First-principles data

amorphous SiO2 with 4.1 F per nm², etch step (*O)2SiF2 + HF(g) + NH3(g) → (*O)SiF3 + *OH + NH3(g) (HF breaking the Si-O back bond, with NH3 as the proton's relay), at the Si that starts bonded to F at 1.56, F at 1.58, O at 1.60 and O at 1.61 Å, whose 1.61 Å bond breaks, 1.45 nm² cell / HSE06-D3(BJ)//r2SCAN+rVV10 with a ωB97M-V cluster correction (remark: r2SCAN+rVV10 missed its lab check on barriers; a barrierless path may exist; a higher saddle may lie on the way; a lower adsorbed state, with the proton already passed, may exist; one patch of a glass that a learned potential made; one site of one small amorphous model; the saddle covers only a later part of the step; the surface is metastable, as it has a lower form) / activation barrier (from the adsorbed state): 0.21 eV / overall barrier (largest rise from any state to a later one, desorption included): 0.79 eV
otherwise clean Si(001)-(2×1) surface, reaction SiH2* → SiH* + H* (decomposition of an adsorbed fragment; the group's H moves to a surface Si atom that is two bonds from its site) bridging the two atoms of one dimer (Si and Si), surface supercell of 2.36 nm² / r2SCAN+rVV10 (remark: this method missed its lab check on barriers; the path was followed in a higher electronic state) / activation barrier: 1.10 eV / reverse barrier: 1.03 eV